Simulation summary

BaPbOS (No. 160), +2% uniaxial deformation along [0001], cell otherwise fixed
functional: LDA
calculated energy band gap: 1.83 eV

ZrTi<sub>3</sub>O<sub>8</sub> (No. 71)
functional: GGA-PBEsol
calculated energy band gap: 1.97 eV